First-principles data

Task: estimate the r2SCAN meta-GGA result for Ti3MoN4 (No. 139).
Answer: enthalpy of formation -1.51 eV per atom

Task: estimate the r2SCAN+rVV10 result for La3SnO2 (I4/mmm).
Answer: magnetic moment 0.00 μ_B/atom

Q: What does r2SCAN meta-GGA give for TaMoS4 (No. 57)?
A: The decomposition energy (negative if stable) is 13 meV per atom.

Q: What does HSE06 hybrid DFT give for ZnAl2GeN4 (No. 31)?
A: The magnetic moment is 0.00 μ_B/atom.